Simulation summary

At the r²SCAN level, the ScTaGe₄(110) surface (space group F222, no. 22) (4.4-Å-thick slab) shows a work function of 3.87 eV.
At the GGA-PBE level, the monoclinic AlNbO₄(001) surface (18.7-Å-thick slab) shows a surface energy of 0.66 J/m2.
According to GGA-PBE, Bi replacing Pb in PbGeO₄ (space group Cmmm, no. 65) (sublattice concentration 1/4) has a lattice constant a of 6.729 Å, a lattice constant b of 6.856 Å, a lattice constant c of 3.201 Å, a mean distance from the doped site to its 6 nearest neighbours of 2.192 Å and a change in volume per atom of 1.150 %.
According to GGA-PBEsol, the W₂MoSi₆(001) surface (space group C222, no. 21) (19.8-Å-thick slab) has a calculated band gap of 0.00 eV.
According to MACE-MPA-0+D3(BJ) (machine-learned potential), a neutral interstitial H atom in Si₂CN₄ (space group Aea2, no. 41) (supercell size: 28 atoms, reference: pure elements) has a defect formation energy of -0.07 eV.
According to GGA-PBEsol, the TiMoSi₂(100) surface (space group Pmn2₁, no. 31) (3.9-Å-thick slab) has a density of states within about 0.2 eV of the Fermi level of 0.866 states/eV per atom.
According to MACE-MPA-0 (machine-learned potential), the (110) surface of IrPd (space group P4/mmm) (3.9 Å film) has a surface energy of 1.90 J/m2.
According to GGA-PBEsol, ZrMoSe₂Te₂ (space group P3m1, no. 156) has a density of states within about 0.4 eV of the Fermi level of 0.453 states/eV per atom.
According to GGA-PBEsol, a neutral Pt-on-Bi antisite (site 3 of 3) in Pt4Bi7Sb (space group R3) (24-atom cell) has a mean outward shift of the defect site's first shell of neighbours of -0.107 Å and a largest shift of a host atom of 0.306 Å.
According to GGA-PBEsol, the MoGeSi(100) surface (space group I4mm, no. 107) (9.8-Å-thick slab) has a work function of 4.75 eV.
According to SevenNet-0+D3(BJ) (machine-learned potential), InGaAl₄N₆ (space group Pm, no. 6) has a volume of 11.4 Å³/atom.
According to GGA-PBEsol, neutral antisite Al on the Te sublattice in AgAlSeTe (space group I2₁2₁2₁, no. 24) (periodic cell with 32 atoms) (remark: doubtful: the moment doesn't fit the electron count, so bands are partly filled on this k-mesh) has a net spin moment of the cell of 0.778 μB and a largest spin moment on one atom of 0.063 μB.
According to GGA-PBE, NbVC (space group P3m1, no. 156) has a density of states within about 0.2 eV of the Fermi level of 0.573 states/eV per atom, a mean Fermi velocity of 2.328 10⁵ m/s, a shear modulus (Hill average) of 67.89 GPa, a Young's modulus (Hill average) of 184.3 GPa, an elastic constant C11 of 406.7 GPa and an elastic constant C12 of 133.5 GPa.
According to r²SCAN, the (100) surface of LiSc (space group P4/nmm) (4.8 Å film) has a calculated band gap of 0.00 eV.
At the GGA-PBEsol level, a (101̄0)-oriented film of Ti (~13 Å thick, outermost Ti replaced by Co) shows a density of states within about 0.2 eV of the Fermi level of 1.202 states/eV per atom.
At the PW91 level, WNi (space group P4/mmm, no. 123) shows an energy of formation of 0.06 eV/atom.